Simulation summary

[PET-OMat-S (machine-learned potential)] Li3AgH4S4 (space group P2): mean atomic volume = 16.6 Å³/atom
[hybrid DFT (HSE06)] Ag2InGaO4 (space group P2/m), 1/1 superlattice: average distance from In to its 6 nearest neighbors = 2.160 Å, average distance from Ga to its 6 nearest neighbors = 2.029 Å
[DFT (r2SCAN)] HfTiCr4 (space group F-43m), 1/1 superlattice: elastic-constant Debye temperature TD = 403.9 K
[hybrid DFT (HSE06)] NbMoWAl (space group P4/mmm), 2 + 2 superlattice: mean atomic volume = 15.9 Å³/atom